DFT results

r2SCAN+rVV10 predicts that AuGeBi in C2 has a CIELAB lightness L* of 84, a CIELAB a* of -1, a CIELAB b* (+ yellow, − blue) of 0.00 and a C* (CIELAB color) of 1.
r2SCAN+U+rVV10 predicts that the thallium chromium bromide Tl2CrBr4 in No. 139 has a CIELAB lightness L* of 43, a CIELAB a* of 1, a CIELAB b* (+ yellow, − blue) of -2 and a C* (CIELAB color) of 3.
r2SCAN+U gives the calcium manganese gallium oxide CaMn3Ga4O12 in No. 204 a CIELAB lightness L* of 43, a CIELAB a* of -1, a CIELAB b* (+ yellow, − blue) of -7 and a C* (CIELAB color) of 7.
r²SCAN gives the calcium magnesium germanide CaMg2Ge in No. 129 a CIELAB lightness L* of 80, a CIELAB a* of -9, a CIELAB b* (+ yellow, − blue) of 0.00 and a C* (CIELAB color) of 9.
r²SCAN gives Sc2PdAl3 in P63/mmc a CIELAB lightness L* of 78, a CIELAB a* of -3, a CIELAB b* (+ yellow, − blue) of 8 and a C* (CIELAB color) of 9.
r²SCAN predicts that ScHfNi2 intermetallic in No. 38 has a CIELAB lightness L* of 78, a CIELAB a* of 0.00, a CIELAB b* (+ yellow, − blue) of 3 and a C* (CIELAB color) of 3.
r²SCAN predicts that HfZrRh2 intermetallic in No. 38 has a CIELAB lightness L* of 77, a CIELAB a* of 1, a CIELAB b* (+ yellow, − blue) of 2 and a C* (CIELAB color) of 2.
r²SCAN gives NiSn4 intermetallic in No. 70 a CIELAB lightness L* of 85, a CIELAB a* of 2, a CIELAB b* (+ yellow, − blue) of -2 and a C* (CIELAB color) of 3.
r²SCAN gives Ba2AgSn intermetallic in No. 225 a CIELAB lightness L* of 75, a CIELAB a* of -5, a CIELAB b* (+ yellow, − blue) of -8 and a C* (CIELAB color) of 9.
r²SCAN gives Sc2CoPd intermetallic in No. 123 a CIELAB lightness L* of 75, a CIELAB a* of 4, a CIELAB b* (+ yellow, − blue) of 6 and a C* (CIELAB color) of 7.
r²SCAN predicts that La6Mg23Bi intermetallic in No. 225 has a CIELAB lightness L* of 85, a CIELAB a* of 0.00, a CIELAB b* (+ yellow, − blue) of 5 and a C* (CIELAB color) of 5.
r²SCAN gives NiAs-type CrTe a CIELAB lightness L* of 52, a CIELAB a* of 5, a CIELAB b* (+ yellow, − blue) of -3 and a C* (CIELAB color) of 5.
r²SCAN predicts that VPt in P4/mmm has a CIELAB lightness L* of 83, a CIELAB a* of 0.00, a CIELAB b* (+ yellow, − blue) of 1 and a C* (CIELAB color) of 1.
r²SCAN gives Zr2AgGa3 intermetallic in No. 8 a CIELAB lightness L* of 75, a CIELAB a* of 1, a CIELAB b* (+ yellow, − blue) of 0.00 and a C* (CIELAB color) of 1.
r²SCAN gives Hf3Zn2Al3 intermetallic in No. 63 a CIELAB lightness L* of 76, a CIELAB a* of -1, a CIELAB b* (+ yellow, − blue) of 6 and a C* (CIELAB color) of 6.
r²SCAN gives DyTl intermetallic in No. 221 a CIELAB lightness L* of 84, a CIELAB a* of -2, a CIELAB b* (+ yellow, − blue) of 0.00 and a C* (CIELAB color) of 2.
r²SCAN gives Nb2Ga5 intermetallic in No. 127 a CIELAB lightness L* of 78, a CIELAB a* of 2, a CIELAB b* (+ yellow, − blue) of 2 and a C* (CIELAB color) of 2.
r²SCAN predicts that Zr2CoNi intermetallic in No. 2 has a CIELAB lightness L* of 80, a CIELAB a* of 0.00, a CIELAB b* (+ yellow, − blue) of 3 and a C* (CIELAB color) of 3.
r²SCAN gives Y6Zn5In in Immm a CIELAB lightness L* of 77, a CIELAB a* of 0.00, a CIELAB b* (+ yellow, − blue) of 0.00 and a C* (CIELAB color) of 0.00.
r²SCAN predicts that Ni5SiBi in No. 123 has a CIELAB lightness L* of 79, a CIELAB a* of 1, a CIELAB b* (+ yellow, − blue) of 7 and a C* (CIELAB color) of 8.
r²SCAN gives Mg2Si in Pnma a CIELAB lightness L* of 80, a CIELAB a* of 1, a CIELAB b* (+ yellow, − blue) of -5 and a C* (CIELAB color) of 5.
r²SCAN gives NiPtGe2 in P21/m a CIELAB lightness L* of 77, a CIELAB a* of -1, a CIELAB b* (+ yellow, − blue) of 1 and a C* (CIELAB color) of 1.
r²SCAN gives VRh4Pt intermetallic in No. 65 a CIELAB lightness L* of 90, a CIELAB a* of 1, a CIELAB b* (+ yellow, − blue) of 1 and a C* (CIELAB color) of 1.
r²SCAN predicts that Sc2MgPt3 in P4/mmm has a CIELAB lightness L* of 81, a CIELAB a* of 1, a CIELAB b* (+ yellow, − blue) of 17 and a C* (CIELAB color) of 17.